First-principles data

ReTaSi (Ima2, #46) was studied in r2SCAN meta-GGA, where its net moment equals 0.00 μB per atom.